Simulation summary

With HSE06, we obtain for a random alloy of Bi4Te1.5Se1.5 (space group R-3m) (remark: HSE06's gap comes out narrower than the semilocal one, so one of them is wrong) a calculated band gap E$_g$ of 0.00 eV. With r²SCAN+rVV10 with HSE06 band edges, we obtain for a native sulfur interstitial (S$_\text{i}$) in Bi$_2$Se$_2$S (space group R3m, rhombohedral) a transition level ε(4+/3+) measured from the VBM of 0.23 eV and a transition level ε(4+/3+) measured down from the CBM of 0.88 eV. Calculations on nitrogen replacing oxygen (N$_\text{O}$) in SnHPO$_4$ (tin(II) hydrogen phosphate) (space group P2$_1$/c, monoclinic) (4e Wyckoff site, (x, y, z) = (0.49, 0.08, 0.77)) with HSE06 (remark: further charges may be stable) yield a transition level ε(0/−) measured from the VBM of 0.90 eV and a transition level ε(0/−) measured down from the CBM of 3.55 eV. With HSE06, we obtain for the (100) surface plane of Zn(BF$_4$)$_2$ (zinc tetrafluoroborate) (space group C2/c, monoclinic) (F-terminated, with F and BF beneath, from the bulk band edges) an ionization potential (IP) of 11.69 eV. Calculations on N on O's site in monoclinic GaAlO3 (space group C2/m) (site 4i at 0.5 0 0.24) with r²SCAN with HSE06 band edges yield a no-phonon line energy for hole trapping by the defect in charge state -1 of 3.14 eV, a relaxation energy for hole capture in charge state -1 of 1.09 eV, an average phonon energy for hole capture in charge state -1 of 66 meV, a lower bound on the electron–phonon coupling strength (Huang–Rhys S) for hole capture at defect charge -1 of 16.4, a classical activation energy for non-radiative capture of a hole by the defect with charge -1 of 0.97 eV and a vertical emission energy for radiative hole capture by the -1 state of 2.06 eV. Calculations on MnCrF$_4$ (010) (space group P2$_1$/c, monoclinic) (F-terminated, with F and MnCr beneath) with r²SCAN+U yield a specific surface energy of 0.68 J m-2. Calculations on nitrogen replacing tellurium (N$_\text{Te}$) in CuInTe$_2$ (copper indium telluride) (space group I$\bar{4}$2d, tetragonal) with HSE06 yield a transition level ε(0/−) measured from the VBM of 0.04 eV and a transition level ε(0/−) measured down from the CBM of 0.98 eV. With HSE06, we obtain for rhombohedral barium cyanamide (10$\bar{1}$0) (N-terminated, with Ba beneath, from the bulk band edges) an ionization potential (IP) of 4.75 eV. With r²SCAN with HSE06 band edges, we obtain for a vacant oxygen site (Va$_\text{O}$) in V$_2$WO$_8$ (space group Cm, monoclinic) (2a site at (0.0, 0, 0.62)) (remark: further charges may be stable) a no-phonon line energy for hole trapping by the defect in charge state +1 of 2.40 eV, a relaxation energy for hole capture in charge state +1 of 0.70 eV, an average phonon energy for hole capture in charge state +1 of 91 meV, a lower bound on the electron–phonon coupling strength (Huang–Rhys S) for hole capture at defect charge +1 of 7.7, a classical activation energy for non-radiative capture of a hole by the defect with charge +1 of 1.04 eV and a vertical emission energy for radiative hole capture by the +1 state of 1.70 eV. Calculations on a native tantalum interstitial (Ta$_\text{i}$) in M-terbium tantalate with r²SCAN with HSE06 band edges (remark: further charges may be stable; 4f levels left out) yield a transition level ε(+/0) measured from the VBM of 4.39 eV, a transition level ε(+/0) measured down from the CBM of 1.32 eV, a transition level ε(0/−) measured from the VBM of 4.71 eV and a transition level ε(0/−) measured down from the CBM of 1.00 eV. Calculations on the hafnium-silicon pair (Hf$_\text{Zr}$–Si$_\text{Zr}$) in monoclinic zirconium dioxide (space group P2$_1$/c, monoclinic) with HSE06 (remark: some electrons of Hf_Zr–Si_Zr(-2) may be the host's own) yield a magnetic moment (q = -2) of 0 μB. Calculations on the (10-1) surface of HfSe3 (space group P21/m) (ending in Se over 2 Se) with r²SCAN+rVV10 yield a direction-averaged surface stress (tensile positive) of 0.2 N/m. Calculations on the nitrogen-nitrogen pair (N$_\text{O}$–N$_\text{O}$) in zircon (ZrSiO$_4$) with r²SCAN yield a transition level ε(+/0) measured from the VBM of 1.73 eV and a transition level ε(0/2−) measured from the VBM of 2.46 eV. Calculations on N on O's site in ErBi2O4Cl (space group P4/mmm) with HSE06 (remark: 4f levels left out) yield a transition level ε(3+/2+) measured from the VBM of 0.80 eV, a transition level ε(3+/2+) measured down from the CBM of 1.65 eV, a transition level ε(0/−) measured from the VBM of 1.33 eV and a transition level ε(0/−) measured down from the CBM of 1.12 eV. With HSE06, we obtain for the arsenic-scandium pair (As$_\text{Si}$–Sc$_\text{Si}$) in 4H-silicon carbide (remark: shallow levels aren't counted) a highest stable charge state of 1 e and a lowest charge at which the defect is stable of 0 e. With r²SCAN with HSE06 band edges, we obtain for Si on P's site in Ag2Cd3P10 (space group R3m) (site 3a at 0 0 0.53) a zero-phonon line for electron capture in charge state 0 of 0.95 eV, a relaxation energy for electron capture in charge state 0 of 0.16 eV, an average phonon energy for electron capture in charge state 0 of 41 meV, a lower bound on the Huang–Rhys factor S for electron capture in charge state 0 of 3.9, a classical barrier for nonradiative electron capture in the 0 charge state of 0.97 eV and a luminescence peak if a centre of charge 0 captures an electron radiatively of 0.79 eV.